Q: What does r2SCAN give for MgRh2Ga [P4/mmm, #123]?
A: The resistivity times mean free path along worst axis is 11.6 ×10⁻¹⁶ Ω m².

Task: estimate the r2SCAN result for Zr5Mn4Ga [Pmmm, #47].
Answer: resistivity times mean free path along worst axis 47.0 ×10⁻¹⁶ Ω m²

Task: estimate the r2SCAN result for Ni2HfSi [P63/mmc, #194].
Answer: resistivity times mean free path along worst axis 21.1 ×10⁻¹⁶ Ω m² and spin polarisation of current 12 %

Q: What does r2SCAN give for HoMn2Si2 [I4/mmm]?
A: The resistivity times mean free path along worst axis is 19.7 ×10⁻¹⁶ Ω m².